Computed values

substitutional F at the Al site 4.3 Å below the Al/Rh-terminated RhAl(110) surface / r2SCAN+rVV10 on rescaled rev-vdW-DF2 geometries (remark: the same calculation in rev-vdW-DF2 missed its lab check on pure metals) / substitution energy of F for Al (F referenced to gas-phase HF minus ½ H₂, Al to solid Al) 5.29 eV
clean (100)-oriented TiN surface, surface Ti atom (bonded to 5 N, and to F of the adsorbate; 0.2 Å above the adsorbate-free surface's top heavy atom; one of 3 alike) beside reacted ClF3 (split into Cl (on Ti) and 3 × F (on Ti)), adsorbate coverage of 0.86 per nm² / RPBE ΔSCF on r2SCAN+rVV10 geometries (remark: its lab check passed, but had no case like this; other products may be lower) / XPS chemical shift of Ti 2p3/2 from the substrate component 0.90 eV